Computed values

- AlGa4Ir [#140], Sn_Ga center, 1 in 16: SevenNet-l3i5 (machine-learned potential) energy of substitution 0.42 eV
- PtCr4Mo [#216], Fe_Cr center, 1 in 16: DFT (LDA) (remark: doubtful: it includes the strain energy of another functional's geometry) energy of substitution -0.31 eV
- R-phase FeBiO3, Li_Bi center, 1 in 8: DFT-HSE06 energy of substitution 1.51 eV
- FeInB2O6 [#148], Zn_In center, 1 in 4: r²SCAN+rVV10 (remark: not the ground state) energy of substitution 2.44 eV